| formula | system | functional | remark | result |
|---|---|---|---|---|
| monoclinic ZrO2 | La on the Zr site (LaZr), charge 0, spin 1/2, about C1 symmetry, nucleus: Zr with 7 O at 2.06 to 2.26 Å, 6.83 Å from the atom with the most spin | DFT-HSE06 | a lower, rearranged state exists | C_Q(⁹¹Zr) -22.2 MHz; quadrupolar asymmetry parameter η_Q 0.15; spin-up minus spin-down electron count in the atom's Voronoi cell 0.000 electrons |
| electron-capture-induced dissociation of vapor-phase Rh(PF3) into PF3 and Rh⁻ | - | PBE0-D3(BJ)//ωB97X-D3(BJ) | not checked against measurements; an atom's spin-orbit lowering may be too small | 0 K thermochemical limit for the reaction 1.25 eV |